ordered MoSe0.5Te1.5, isolated sheet, -0.5% uniaxial strain along a shortest lattice vector
functional: hybrid DFT (HSE06)
remark: doubtful
ionization energy: 5.47 eV

Al3P2As [P3m1, #156]
functional: DFT (PBEsol)
density: 2.840 g/cm³
mean distance to the nearest neighbour: 2.382 Å
lattice constant a: 3.915 Å
lattice constant c: 9.592 Å
mean distance from the Al site to its 4 nearest neighbours: 2.398 Å

Sb2Se3 [Pnma]
functional: r2SCAN+D3(BJ)
remark: doubtful: it includes the strain energy of another functional's geometry
energy of formation: -0.28 eV/atom
measured: formation enthalpy = -127.6 kJ/mol (orthorhombic, 298 K)

SnSi2O6 [C2], on the lattice of Si2GeO6
functional: DFT (r2SCAN)
mean distance to the nearest neighbour: 1.649 Å
mean distance from the Sn site to its 4 nearest neighbours: 1.928 Å

beta-Zn2P2O7 [C2/m]
functional: HSE06@PBE
calculated smallest direct gap: 6.116 eV

ordered CdSe0.25Te0.75 [Cm, #8]
functional: PET-OMat-S (machine-learned potential)
volume: 34.7 Å³/atom

HfSnS4 [P-3m1, #164], -1% uniaxial strain along [11-20]
functional: HSE06@PBE
calculated band gap: 1.81 eV

copper metastannate [R32, #155]
functional: SevenNet-l3i5 (machine-learned potential)
remark: without LO-TO splitting
top optical phonon: 572 cm-1